Simulation summary

compound & space group & case & theory & remark & result \\
\hline
Si & Ia-3 & Ru substituting for Si, 1 in 64 & r2SCAN+rVV10+SOC & - & calculated energy gap between occupied and unoccupied states 0.050 eV \\
antifluorite Mg$_{2}$Ge & Fm$\bar{3}$m, cubic & Ga$_{Mg}$ center, 1 in 16 & DFT (r2SCAN) & - & calculated energy gap between occupied and unoccupied states 0.000 eV \\
monoclinic Pb$_{5}$SnTe$_{6}$ & P2/m, monoclinic & Te$_{Pb}^{0}$ center (site 2 of 3), 24-atom cell & DFT (r2SCAN) & - & calculated energy gap between occupied and unoccupied states 0.000 eV \\
monoclinic Pb$_{6}$SnSe$_{4}$Te$_{3}$ & Cm, monoclinic & Bi$_{Pb}$ center (site 3 of 6), 1 in 18 & DFT (PBEsol) & - & calculated energy gap between occupied and unoccupied states 0.000 eV \\
In3Ga2AlSb6 & P-4m2 & Sn substituting for Ga, 1 in 4 & DFT (LDA) & - & calculated energy gap between occupied and unoccupied states 0.000 eV \\
trigonal Pb$_{2}$Sn$_{4}$Se$_{5}$Te & P3m1, trigonal & Pb$_{Se}^{0}$ center (site 2 of 5), 36-atom cell & hybrid DFT (HSE06) & doubtful: the cells may differ in a second way, such as a distortion that only some of them made, so their differences needn't come from the stated change & calculated energy gap between occupied and unoccupied states 0.064 eV \\
Mg6Cd15Sb2Te19 & Cm & close pair & r2SCANh & - & calculated energy gap between occupied and unoccupied states 1.404 eV \\
triclinic Ga$_{3}$Al$_{5}$As$_{4}$Sb$_{4}$ & P1, triclinic & Ti$_{Al}$ center (site 1 of 5), 1 in 10 & DFT (PBEsol) & doubtful: the moment doesn't fit the electron count, so bands are partly filled on this k-mesh & calculated energy gap between occupied and unoccupied states 0.000 eV \\
monoclinic In$_{5}$P$_{3}$AsSb & Cm, monoclinic & - & rev-vdW-DF2 & - & calculated energy gap between occupied and unoccupied states 0.047 eV \\
triclinic Sn$_{5}$Ge$_{3}$Si$_{4}$ & P1, triclinic & - & hybrid DFT (HSE06) & - & calculated energy gap between occupied and unoccupied states 0.186 eV \\
triclinic Cu$_{3}$As$_{2}$O$_{8}$ & P$\bar{1}$, triclinic & Mo$_{As}$ center, 1 in 4 & hybrid DFT (HSE06) & not the ground state & calculated energy gap between occupied and unoccupied states 1.323 eV; M$_{tot}$ per cell 5 μ_B; maximum local spin moment 0.783 μ_B \\
TaAs2 & C2/m & Zr substituting for Ta, 6.25% Zr & DFT (r2SCAN) & - & calculated energy gap between occupied and unoccupied states 0.000 eV \\
Cd2HgTe3 & P-4m2 & - & BLYP & - & calculated energy gap between occupied and unoccupied states 0.063 eV \\
chalcopyrite ZnSiAs$_{2}$ & - & Ge$_{Zn}$ center, 25% Ge & DFT (PBEsol) & - & calculated energy gap between occupied and unoccupied states 0.000 eV \\
trigonal Cd$_{2}$Zn$_{2}$SSe$_{3}$ & P3m1, trigonal & Bi$_{Se}$ center (next to 4 Zn), 1 in 12 & DD-r2SCANH & - & calculated energy gap between occupied and unoccupied states 0.000 eV \\
rhombohedral In$_{2}$S$_{3}$ & R$\bar{3}$c, rhombohedral & Sb$_{S}$ center, 1 in 24 & PBEsol+D3 & - & calculated energy gap between occupied and unoccupied states 0.000 eV \\
trigonal Sn$_{5}$Ge$_{5}$Si$_{6}$ & P3m1, trigonal & Sb$_{Ge}$ center (site 5 of 5), 1 in 15 & DFT (PBEsol) & doubtful: the moment doesn't fit the electron count, so bands are partly filled on this k-mesh & calculated energy gap between occupied and unoccupied states 0.000 eV \\
stannite Cu$_{2}$ZnGeTe$_{4}$ & - & Ti$_{Zn}$ center, 1 in 4 & DFT (r2SCAN) & doubtful: the moment doesn't fit the electron count, so bands are partly filled on this k-mesh & calculated energy gap between occupied and unoccupied states 0.000 eV \\
In8P5As3 & P3m1 & - & DFT (PBEsol) & - & calculated energy gap between occupied and unoccupied states 0.169 eV \\
monoclinic MgV$_{3}$O$_{4}$F$_{4}$ & Pm, monoclinic & - & DFT (r2SCAN) & - & calculated energy gap between occupied and unoccupied states 0.044 eV \\
ZrTiSe$_{2}$Te$_{2}$ & - & Ti$_{Te}^{0}$ center in a sheet, 36-atom cell & hybrid DFT (HSE06) & - & calculated energy gap between occupied and unoccupied states 0.249 eV \\
orthorhombic CsRbMgSn & Amm2, orthorhombic & Vac$_{Mg}^{0}$ center, 32-atom cell & DFT (LDA) & doubtful: the moment doesn't fit the electron count, so bands are partly filled on this k-mesh & calculated energy gap between occupied and unoccupied states 0.000 eV \\
stannite Cu$_{2}$ZnSiTe$_{4}$ & - & Fe$_{Si}$ center, 1 in 4 & r2SCAN+rVV10 & - & calculated energy gap between occupied and unoccupied states 0.000 eV \\
trigonal In$_{2}$GaSb$_{3}$ & P3m1, trigonal & In$_{Sb}^{0}$ center (site 4 of 6), 36-atom cell & AM05 & - & calculated energy gap between occupied and unoccupied states 0.000 eV \\